Ti2SnO6 (space group C222) | DFT-r2SCAN | calculated smallest direct gap 4.079 eV
Sc2Se2Te, two-dimensional (2D) nanosheet | DFT-r2SCAN (remark: doubtful) | ionization potential 5.80 eV
cubic SnSiO4 (space group #216) | rev-vdW-DF2 | shear modulus (Hill average) 10.98 GPa | Young's modulus (Hill average) 31.75 GPa | elastic constant C11 102.3 GPa | elastic constant C12 96.45 GPa | elastic constant C44 24.36 GPa
trigonal Zn3SSeTe (space group #156) | Stillinger-Weber (force field) | volume 23.9 Å³/atom
monoclinic Mn3NiCu2Al6 intermetallic (space group #10) | SCAN | density of states within about 0.4 eV of the Fermi level 0.396 states/eV per atom | spin polarisation near the Fermi level -2.77 % | largest spin moment on one atom 2.732 μB
paraelectric LiNbO3 (space group #167), ε_biax = +3% in the (0001) plane, all other strains zero | DFT (LDA) | energy relative to the unstrained cell 18.83 meV/atom | mean in-plane stress, positive in tension 9.509 GPa
HfZrSnS6 (space group P3m1) | PET-OMat-S+D3(BJ) (machine-learned potential) | elastic constant C44 12.48 GPa | Poisson's ratio (Hill average) 0.233
rhombohedral gallium aluminum oxide (Ga3AlO6) (space group #146), +0.75% strain applied along the [0001] axis | DFT-PBEsol | mean transverse strain -0.165 %